{"formula": "second transition state of water attack on the SiO2 model cluster SiF3-OSiH3 in aqueous solution (Si–O cleavage pathway)", "case": "6 further explicit waters, in pure water, associative path; at this point: H transfer", "xc": "ωB97M-V/SMD//B3LYP-D4", "Si-O Wiberg bond order (bond to the leaving group)": 0.67, "central Si atomic charge (IAO) [e]": 2.02, "IAO partial charge of the leaving oxygen atom [e]": -1.01}
{"formula": "first intermediate along the pathway for aqueous Si–O cleavage by H3PO4 in SiO2 modeled as the SiF3-OSiF3 cluster", "case": "3 further explicit waters, etchant at 1 mol/L, associative path; at this point: adduct", "xc": "ωB97M-V/SMD//B3LYP-D4", "Si-O Wiberg bond order (bond to the leaving group)": 0.63, "central Si atomic charge (IAO) [e]": 2.03, "IAO partial charge of the leaving oxygen atom [e]": -1.02}
{"formula": "first intermediate in the aqueous cleavage of the Si-O bond of Si(NH2)(OH)2-OSiH3 (a cluster model of silicon oxynitride) by HO2⁻ (keeping its O-O bond)", "case": "3 further explicit waters, etchant at 1 mol/L, associative path; at this point: adduct", "xc": "ωB97M-V/SMD//B3LYP-D4", "Si-O Wiberg bond order (bond to the leaving group)": 0.50, "central Si atomic charge (IAO) [e]": 1.81, "IAO partial charge of the leaving oxygen atom [e]": -1.02}
{"formula": "the third transition state in the aqueous cleavage of the Si-O bond of Si(OH)3-OSi(NH2)3 (a cluster model of silicon oxynitride) by water (helped by H3PO4)", "case": "3 further explicit waters, etchant at 1 mol/L, associative path; at this point: Si-O breaks", "xc": "ωB97M-V/SMD//B3LYP-D4", "Si-O Wiberg bond order (bond to the leaving group)": 0.19, "central Si atomic charge (IAO) [e]": 1.92, "IAO partial charge of the leaving oxygen atom [e]": -0.87}
{"formula": "first intermediate along the aqueous acid-hydrolysis pathway, with H3O⁺, for the Si-O bond of SiF3-OSiH3 (SiO2 cluster)", "case": "6 further explicit waters, etchant at 1 mol/L, associative path; at this point: adduct", "xc": "ωB97M-V/SMD//B3LYP-D4", "Si-O Wiberg bond order (bond to the leaving group)": 0.68, "central Si atomic charge (IAO) [e]": 2.03, "IAO partial charge of the leaving oxygen atom [e]": -1.01}
{"formula": "intermediate in the aqueous cleavage of the Si-O bond of Si(C(CH3)3)(CH3)2-OSiH3 (a cluster model of a silylated oxide or low-k film) by OH⁻", "case": "3 further explicit waters, etchant at 1 mol/L, associative path; at this point: adduct", "xc": "ωB97M-V/SMD//B3LYP-D4", "Si-O Wiberg bond order (bond to the leaving group)": 0.48, "central Si atomic charge (IAO) [e]": 1.48, "IAO partial charge of the leaving oxygen atom [e]": -1.04}
{"formula": "second intermediate in the aqueous cleavage of the Si-O bond of Si(CH3)2-O in the ring Si(CH3)2O(SiH2O) (a cluster model of a low-k organosilicate) by H3PO4", "case": "3 further explicit waters, etchant at 1 mol/L, associative path; at this point: adduct", "xc": "ωB97M-V/SMD//B3LYP-D4", "Si-O Wiberg bond order (bond to the leaving group)": 0.49, "central Si atomic charge (IAO) [e]": 1.66, "IAO partial charge of the leaving oxygen atom [e]": -0.83}
{"formula": "first transition state in the aqueous cleavage of the Si-O bond of Si(OH)3-OSi(CH3)3 (a cluster model of a silylated oxide or low-k film) by water", "case": "3 further explicit waters, in pure water, associative path; at this point: Si-O forms and 2 H transfers", "xc": "ωB97M-V/SMD//B3LYP-D4", "Si-O Wiberg bond order (bond to the leaving group)": 0.59, "central Si atomic charge (IAO) [e]": 1.86, "IAO partial charge of the leaving oxygen atom [e]": -1.03, "Wiberg bond order of the Si–O bond being formed": 0.51}